Simulation summary

compound  symmetry  case  method  remark  result
monoclinic NaInSeTe  Cc, no. 9  bismuth on the tellurium site, 1 in 8  PBEsol  -  M_tot per cell 1 μB; largest local spin magnetic moment μ_spin 0.302 μB
MnPt7Si2  I4/mmm  (100) surface, 7.9 Å film  r2SCAN+rVV10  not the ground state; doubtful: it includes the strain energy of another functional's geometry  surface energy per unit area 2.3 J m⁻²
Hg4ZnS5  I-4m2  (100) surface, 4.1 Å film  PBEsol  -  electron affinity χ 4.2 eV
tetragonal V₃Mo₂Rh  P4/mmm, no. 123  (110) surface plane, 6.4 Å film  WC  -  electronic density of states near the Fermi level (within about 0.2 eV) 1.141 states/eV per atom